DFT results

Crystal & Case & Theory & Remark & Result \\
\hline
amorphous SiO2 with 4.1 OH per nm² & band of the antisymmetric C-H stretch of CH3 bonded to O (4 modes per cell) at the reacting site after the step O-H* + SiPh(OMe)3 → O-SiPh(OMe)2* + MeOH, 1.5 nm² cell & PBEsol & not checked against measurements; one small patch, and a learned potential made the glass; the product may have lower forms & infrared intensity (per cell, field normal to the surface) 17 km/mol \\
H-covered Si(001)-2×1 & band of the wag of BH2 bonded to two Si (mixed with the antisymmetric Si-B stretch of BH2 bonded to two Si; bend of SiH bonded to B and two Si; one mode per cell) at the reacting site after the step BH3(g) + H* → BH2* + H2(g) (at a surface Si atom), 2.4 nm² cell & r²SCAN+rVV10 & not checked against measurements; this method's intensities are noisy on Si and Ge, and weak ones by twofold or more; the product may have lower forms & infrared intensity (per cell, field normal to the surface) 10 km/mol \\
β-phase Si$_3$N$_4$ (0001) surface with areal densities of 6.0 NH$_2$/nm² and 6.0 NH/nm² & band of the symmetric N-H stretch of weakly hydrogen-bonded NH2 bonded to Si (2 modes per cell) at the reacting site after the step N-H* + Si(nPr)Cl3 → N-Si(nPr)Cl2* + HCl, simulation cell of 1.5 nm² & PBEsol & not checked against measurements; the product may have lower forms; rough, from few k-points & infrared intensity (per cell, summed over both in-plane directions) 150 km/mol \\
hydroxylated α-Al2O3(0001), with 15.3 bridging OH per nm² & band of the antisymmetric C-H stretch of CH3 bonded to N (the lower in wavenumber of 2 such; 2 modes per cell) at the reacting site after the step O-H* + SiMe2(NMe2)2 → O-SiMe2(NMe2)* + HNMe2, 1.4 nm² cell & PBEsol & not checked against measurements; the product may have lower forms & infrared intensity (per cell, field normal to the surface) 80 km/mol \\